Within r2SCAN, Na4Ag4SeSTe2 (I4mm) (+3.6% biaxial strain in the (001) plane) is found to have a cell volume per atom of 24.0 Å3/atom.
Within r2SCAN+D3(BJ), PbSiAs2 (R3m) (ε_biax = -0.75% in the (0001) plane) is found to have a calculated energy gap of 0.00 eV.
Within LDA, Ni2GeSi (P21/m) (P = 2.5 GPa) is found to have a near-Fermi-level density of states (DOS, window half-width ≈ 0.2 eV) of 0.283 states/eV per atom.
vanadium platinum selenide (VPtSe4) (P-3m1) was studied in LDA, where its near-Fermi-level density of states (DOS, window half-width ≈ 0.2 eV) equals 0.449 states/eV per atom, its near-E_F spin polarization equals 71.74 % and its largest on-site spin moment equals 1.212 μB.
Within rev-vdW-DF2, gallium aluminum arsenide (GaAl2As3) (Imm2) is found to have an effective mass of electrons of 0.09 mₑ.
copper zinc oxide (Cu3ZnO4) (Pm-3m) was studied in SevenNet-l3i5 (machine-learned potential), where its bulk modulus K equals 168 GPa.
Within MACE-MPA-0 (machine-learned potential), Hg2Sr2CTe (P-6) (remark: without LO-TO splitting) is found to have a maximum zone-center phonon frequency (no LO-TO splitting) of 274 cm-1.
Within rigid-ion Morse (force field), magnesium zinc oxide (MgZnO2) (P3m1) (ε_biax = -1% in the (0001) plane) is found to have a strain energy of 1.234 meV per atom and an average of the two in-plane principal stresses (tension taken as positive) of -1.690 GPa.
Within PBEsol, titanium selenide (TiSe) (Pnma) (ε = +2.4% along [100], all other strain components zero) is found to have a mean NN distance of 2.535 angstrom, a minimum distance from Se to its nearest neighbors of 2.535 angstrom and a longest Se–X distance (X = first-shell neighbor) of 2.736 angstrom.
rubidium manganese fluoride (RbMn3F12) (I4/m) was studied in PBE+U, where its unit cell dimension a equals 7.333 angstrom and its c lattice constant equals 7.462 angstrom.
Within r2SCAN, Co2NiCu intermetallic (Imm2) (sheared by +3.6% between the [100] and [010] axes) is found to have a calculated energy gap of 0.00 eV.
cubic BiRb3 (Fm-3m) (cell parameters taken from Cs3Bi) was studied in WC (remark: doubtful), where its near-Fermi-level density of states (DOS, window half-width ≈ 0.2 eV) equals 0.046 states/eV per atom.